Calculated properties

At the binary-encounter-Bethe (BEB) theory on G0W0 levels//ωB97X-D3(BJ) level, gaseous Sn(hmds)(OH) (name: (bis(trimethylsilyl)amido)(hydroxo)tin) (remark: not checked against measurements) shows a total electron-impact ionization cross section at 70 eV of 35.1 Å², a total electron-impact ionization cross section at 100 eV of 33.6 Å², a total electron-impact ionization cross section at 200 eV of 26.0 Å², a total electron-impact ionization cross section at 500 eV of 14.9 Å² and a total electron-impact ionization cross section at 1000 eV of 8.96 Å².